* α-cristobalite SiO2(101) with a single-silanol density of 4.9 nm⁻², band of the umbrella of CH3 bonded to N (mixed with the antisymmetric deformation of CH3 bonded to N; 6 modes per cell) at the reacting site after the step B-O-H* + Hf(NMe2)4 → B-O-Hf(NMe2)3* + HNMe2 (earlier: BCl3 binds at O-H and loses Cl as HCl, then H2O replaces the grafted group's Cl with OH, releasing HCl (twice)), simulation cell of 1.6 nm²: rev-vdW-DF2 (remark: such values missed their lab check in r2SCAN+rVV10; the product may have lower forms) ω_harm (intensity-weighted mean) 1400 cm-1